DFT results

As4 Ge3 (P31c, no. 159) by SevenNet-l3i5 (machine-learned potential) -> elastic constant C44 9.08 GPa
Ag1 Co1 Cu2 (R3̄m, no. 166) by DFT-PBEsol -> theoretical band gap Eg 0.00 eV
Ca1 F4 Pb1 (R3̄m, no. 166) by DFT-PBE -> theoretical band gap Eg 4.61 eV
Ag3 Ta1 (Pm3̄m, no. 221), -1.5% axial strain in the [111] direction by PET-OMat-S (machine-learned potential) -> V/N 18.1 Å^3/atom
Er1 S1 (P6₃/mmc, no. 194) by PET-OMat-S (machine-learned potential) -> energy relative to the rock-salt phase 108.1 meV atom⁻¹
C1 N3 Ti4 (Cmmm, no. 65), (100) in-plane biaxial strain of +1% by DFT-PBE -> DOS within ~0.2 eV of EF 0.383 states/eV per atom, strain energy Es 3.413 meV atom⁻¹, mean in-plane normal stress in the tension-positive convention 5.637 GPa
Rb2O6IBr (Cm) by DFT-PBEsol -> me* 0.54 m_0
Bi1 C1 K2 O7 P1 (P2₁/m, no. 11), +4.5% axial strain in the [100] direction by DFT-PBEsol -> cell length a 6.117 Å, b 7.057 Å, cell length c 9.632 Å, crystallographic density Dx 3.533 g cm⁻³, mean nearest-neighbour distance 1.699 Å, shortest C nearest-neighbour distance 1.249 Å
CdHg2ZnTe4 (Pmm2), +2.4% uniaxial strain along [001] by rev-vdW-DF2 -> strain energy Es 1.307 meV atom⁻¹, axial stress under uniaxial loading (tensile positive) 0.556 GPa
WMoS3Se (P3m1), +0.5% biaxial strain in the (0001) plane by HSE06@PBE -> theoretical band gap Eg 1.20 eV
Pb2ZrSnO6 (R3m), -2.25% uniaxial strain along [0001] by HSE06@PBE -> theoretical band gap Eg 4.42 eV
C4 Sn3 Zr1 (P4̄3m, no. 215), +1.5% axial strain in the [001] direction by DFT-PBEsol -> V/N 16.1 Å^3/atom